Simulation summary

formula; space group; case; theory; computed band gap [eV]
tetragonal Sn3Sb2As(110); I4/mmm; film thickness 12.0 Å; HSE12; 0.00